First-principles data

compound & space group & system & method & remark & surface energy [J/m2] \\
\hline
AgZn2BO4 & I-42m & (102) surface & r2SCAN meta-GGA & - & 0.93 \\
orthorhombic KPd$_2$Pb & Pmmn & (0 0 1) slab & r2SCAN meta-GGA & - & 0.22 \\
rhombohedral Mg$_4$HgS$_5$ & R3m & (11-23) slab & r2SCAN meta-GGA & - & 0.67 \\
BiMnS2Cl & Pnma & (100) surface & r2SCAN meta-GGA & - & 0.30 \\
CdI2-type SiS2 & P-3m1 & (0001) surface & r2SCAN+rVV10 & - & 0.15 \\
La3Co2TlSn6 & Cmmm & (021) surface & r2SCAN+rVV10 & - & 1.12 \\
defect chalcopyrite zinc thiogallate & - & (1 0 1) slab & r2SCAN meta-GGA & may be polar & 0.59 \\
monoclinic Mg$_3$Ga$_2$P$_4$ & C2/c & (1 1 0) slab & r2SCAN+rVV10 & - & 0.83 \\